According to DFT (PBE), rock-salt InTe has a bulk elastic modulus of 41 GPa. As measured, it has a bulk modulus of 69.7 GPa (6-coordinate).
According to DFT (PBEsol), ordered Ga0.5Al0.5Sb (space group #156) has a bulk elastic modulus of 53 GPa.
According to PET-OMAD-S (machine-learned potential), Mg1 Pt2 (space group #227) has a bulk elastic modulus of 172 GPa.
At the MACE-MPA-0 (machine-learned potential) level, ordered NiGe0.5Si0.5 (space group #4) shows a bulk elastic modulus of 157 GPa.